Computed values

NiGaSb (space group F-43m) / DFT-r2SCAN / Fermi-level DOS including spin-orbit effects 0.34 per eV per atom
Li6MgPb2 (space group P-3m1, #164) / DFT-r2SCAN / Fermi-level DOS including spin-orbit effects 0.21 per eV per atom
PuBe13 (space group Fm-3c, #226) / DFT-r2SCAN / Fermi-level DOS including spin-orbit effects 0.21 per eV per atom
Y3IrIn5 (space group P-62m, #189) / DFT-r2SCAN / Fermi-level DOS including spin-orbit effects 0.34 per eV per atom
Zr3Au2Al7 (space group R-3m, #166) / DFT-r2SCAN / Fermi-level DOS including spin-orbit effects 0.31 per eV per atom
Ti3Ir2Zn2 (space group Cmmm) / DFT-r2SCAN / Fermi-level DOS including spin-orbit effects 0.69 per eV per atom / cohesive energy per atom with spin-orbit coupling (SOC) 4.81 eV atom⁻¹
CuSbSe3 (space group Cmc21, #36) / r2SCAN+rVV10 / Fermi-level DOS including spin-orbit effects 0.68 per eV per atom
Ca3InSb2N (space group Immm, #71) / r2SCAN+rVV10 / Fermi-level DOS including spin-orbit effects 0.07 per eV per atom
Y4PtSn8 (space group Pmm2, #25) / DFT-r2SCAN / Fermi-level DOS including spin-orbit effects 0.35 per eV per atom
Mg4RhBi (space group C2/c, #15) / DFT-r2SCAN / Fermi-level DOS including spin-orbit effects 0.30 per eV per atom
La6PtAu5 (space group Immm, #71) / DFT-r2SCAN / Fermi-level DOS including spin-orbit effects 0.72 per eV per atom
Y2Ir12Si7 (space group P-3) / DFT-r2SCAN / Fermi-level DOS including spin-orbit effects 0.24 per eV per atom / cohesive energy per atom with spin-orbit coupling (SOC) 6.47 eV atom⁻¹